Simulation summary

At the DFT (PBE) level, Cs2Tl in Fm-3m, cubic shows a volume per atom of 73.8 Å³/atom.